First-principles data

At the vdW-DF-cx level, a neutral Si vacancy (site 1 of 2) in SrCaIr2Si2 in P4mm (24-atom cell, from the pure elements) (remark: doubtful: it includes the strain energy of another functional's geometry) shows a formation energy E_f of 3.24 eV.
According to HSE06, the (110) surface of Ge2Si in Cmc21 (11.8 Å film, hydrogen-capped) has a calculated lowest direct bandgap of 2.016 eV and an excess energy per unit surface area vs. the bulk and free H2 molecules of 0.253 J m-2.
At the r2SCAN level, Br substituting for Cl (site 1 of 2) in CuGaCl2I2 in P1 (1 in 12) shows a calculated largest energy gap near the Fermi level of 2.355 eV and a calculated HOMO-LUMO energy gap ΔEHL of 2.355 eV.
According to r2SCAN, the (10-11) surface of Ta2NbIn2Se6 in R32 (5.1 Å film) has a surface energy σ of 0.73 J m-2.
At the HSE06 level, Y4N2SSe2 in #12 (remark: doubtful: it includes the strain energy of another functional's geometry) shows a heat of formation of -2.12 eV atom⁻¹.
At the PBEsol level, Pd2Au5Ag2 in #12 shows a heat of formation of -0.09 eV atom⁻¹.
At the r2SCAN+D3(BJ) level, CaMgCu in #57 shows a mean density of states in a window of roughly ±0.4 eV centred on EF of 0.476 states/eV per atom.
According to PBEsol, neutral antisite As on the P sublattice (site 2 of 2) in In5NP2As2 in #8 (30-atom host supercell, chemical potentials taken from the elemental phases) has a formation energy E_f of 0.07 eV.
According to HSEsol, Mo substituting for Nb (site 1 of 2) in Nb4B2SnAs in #187 (1 in every 16 substituted) has a mean density of states in a window of roughly ±0.4 eV centred on EF of 0.261 states/eV per atom.
According to SevenNet-0 (machine-learned potential), V3CrRh20 in #42 has a V/N of 14.0 Å^3/atom.
At the PET-MAD-S 1.6 (machine-learned potential) level, SrGaSiH (11-20) in #156 (thickness t = 4.2 Å) shows a surface energy σ of 0.89 J m-2.
According to PBEsol, Ga2PSb (010) in #12 (thickness t = 5.5 Å) (remark: doubtful) has a mean density of states in a window of roughly ±0.2 eV centred on EF of 0.521 states/eV per atom.